[hybrid DFT (HSE06)] near-interface Si vacancy in SiO2/Si0.5Ge0.5(001) with the Si0.5Ge0.5 strained to match Si, z = 4.9 Å into Si0.5Ge0.5 from interface 1, NN: 2 Ge + 2 Si, EF = Si0.5Ge0.5 VBM, against Si (remark: one site in one model; not checked against measurements): ΔHf (q = +1) = 3.73 eV
[DFT (r2SCAN)] cubic scandium(III) oxide, vacancy–H defect pair (Va(Sc)–H(i)), charge 0, C1 symmetry, atom: the defect's H, with 1 O as neighbours: maximum eigenvalue of the atom's 3×3 on-site Hessian block (all other atoms frozen) = 41.6 eV/Å², on-site IFC (intermediate axis, other atoms fixed) = 2.79 eV/Å², minimum principal value of the onsite force-constant tensor Φii (all other atoms clamped) = 1.65 eV/Å², H − D isotopic difference in harmonic zero-point vibrational energy (ZPVE) = 86 meV
[DD-r2SCAN + one-dimensional multiphonon theory with HSE06 coupling] zincblende gallium(III) phosphide [F-43m, no. 216], Nb dopant on a Ga site (Nb(Ga)), N↑ − N↓ equivalent to 2 μB at q = 0 and 1 μB at q = -1 (remark: the spin is unsure; from an extrapolated curve; such values missed their lab check badly, and real capture can be far faster): σn (direct multiphonon, 300 K, q = 0) = 2.1e-15 cm²
[r2SCAN+rVV10//rev-vdW-DF2] splitting of SiFCH3* into co-products CH3* and SiF* on the (111) face of platinum (remark: not checked against measurements): reaction energy at infinite separation of the adsorbed species = -0.35 eV
[DFT (r2SCAN)] non-crystalline In-Ga oxide of metal composition In:Ga = 1:2, O atom (bonded to 2 In and 2 Ga; to 2 In and 1 Ga without the defect; 2.61 Å from the defect) at interstitial H (charge -1; as H on metal; nearest metals In at 1.8 Å, Ga at 1.9 Å, Ga at 2.6 Å, In at 2.7 Å and Ga at 3.2 Å) (remark: such values missed their lab check; a learned potential made the glass; usually not the lowest form at this charge): nuclear quadrupole coupling constant C_Q of ¹⁷O = 3.07 MHz, EFG asymmetry parameter η = 0.67
[hybrid DFT (HSE06)] rutile SnO2 [P42/mnm], Y on Sn's site, charge +1, spin 1, about C2v symmetry, nucleus: Sn with 6 O at 2.04 to 2.09 Å, 3.66 Å from the atom with the most spin, mean of 4 alike: Voronoi spin population of the atom = 0.000 electrons
[DFT (PBEsol)] 6-atom indium cluster adsorbed on the α-cristobalite SiO2(101) surface bearing 2.4 trimethylsiloxy and 2.4 OH groups per nm², most favorable adsorption geometry found, cluster unreacted with the surface (remark: the same calculation in r2SCAN+rVV10 missed its lab check; an atom lies within the surface; may include a change of the surface itself; includes the cost of raising sunken adatoms to the surface; rests on an intact structure that is metastable against reacting with the surface): binding energy of one atom to the rest of the adsorbed cluster, relative to an isolated adatom (positive if bound) = 2.17 eV
[ωB97M-V/C-PCM//B3LYP-D4] reaction in water of the NH2O⁻ anion with the silicon nitride model compound Si(NH2)3-N(SiH3)2 to break the Si–N bond, 1 M etchant, 3 more waters treated explicitly, associative channel (remark: this method missed its lab check; ωB97M-V's Si-N barriers are far below those from measured etch rates): Gibbs energy of activation at 25 °C taken as the largest increase from the reactants or any preceding minimum = 55.5 kJ/mol, log10 of the pseudo-first-order Eyring rate constant per bond in s⁻¹ at 25 °C and 1 mol/L etchant = 3.1
[DFT (r2SCAN)] amorphous In-Ga oxide (In:Ga = 1:5), O atom (bonded to 4 Ga; 2.80 Å from the defect) at interstitial H (charge -1; as a hydroxyl; nearest metals Ga at 2.3 Å, Ga at 2.7 Å, Ga at 2.7 Å, Ga at 2.7 Å and In at 2.8 Å) (remark: such values missed their lab check; a learned potential made the glass; metals trap two of the electrons, and in HSE06 such forms are almost never as stable as charge +1; includes a lasting rearrangement of the glass): nuclear quadrupole coupling constant C_Q of ¹⁷O = -2.35 MHz, EFG asymmetry parameter η = 0.10
[DFT (r2SCAN)] cubic cadmium(II) telluride, P dopant on a Te site (P(Te)), charge -1, Td symmetry, local vibrational mode: the only one, 3-fold degenerate: harmonic vibrational wavenumber = 305 1/cm, harmonic vibrational frequency (64-site supercell, single k-point) = 304 1/cm
[DD-PBE0 on HSE06 geometries] MgO [Fm-3m], Ti on Mg's site next to a vacancy of Mg, charge -2, spin 1, about C2v symmetry: total spin-up minus spin-down population of the Mg atoms = 0.06 electrons, total spin-up minus spin-down population of the O atoms = 0.24 electrons, total spin-up minus spin-down population of the Ti atoms = 1.69 electrons
[DFT (r2SCAN)] cubic diamond (carbon), Be–O defect pair (Be(C)–O(C)), charge -1, Cs symmetry, atom: the defect's Be, with 1 O and 3 C as neighbours: maximum eigenvalue of the atom's 3×3 on-site Hessian block (all other atoms frozen) = 33.3 eV/Å², on-site IFC (intermediate axis, other atoms fixed) = 32.0 eV/Å², minimum principal value of the onsite force-constant tensor Φii (all other atoms clamped) = 21.9 eV/Å²
[hybrid DFT (HSE06)] zincblende boron monophosphide [F-43m, no. 216], Sc dopant on a B site (Sc(B)), Δμi = 0 for all elements, relative to the elemental phases (remark: not converged with the cell's size; a hybrid suits this metal reservoir poorly; not checked against measurements): energy of formation for net charge +2 with the electron chemical potential at the VBM = 3.21 eV
[HISS] O vacancy with added H near the interface of amorphous SiO2 on β-Ga2O3(-201), 1.0 Å from interface 1 on the β-Ga2O3 side (remark: one site in one model; not checked against measurements): H binding energy at fixed charge state q = +1 (free-atom reference, positive = bound) = 3.93 eV, binding energy (positive if bound) relative to a free H atom (Fermi level at the CBM of β-Ga2O3) = 2.79 eV
[DFT (r2SCAN)] niobium disilicide [P6_222, no. 180], C(i) migration, C surrounded by 2 Si and 1 Nb at the rate-determining saddle point for three-dimensional diffusion: net Bader charge of carbon = -2.15 e, carbon atomic volume V from Bader partitioning = 12.1 Å^3
[rev-vdW-DF2//r2SCAN+rVV10] initially bare Si0.5Ge0.5(100), with buckled dimers (p(2×2)), after adsorbing 9.8 Br per nm², removal of one surface atom as SiBr4(g), 1.23 nm² cell (remark: not checked against measurements; a rebuilt layer, which a real surface needn't reach; an upper bound; one random arrangement of the alloy): ΔE_removal at the most favorable site found, with any ligands drawn from the surface = 1.46 eV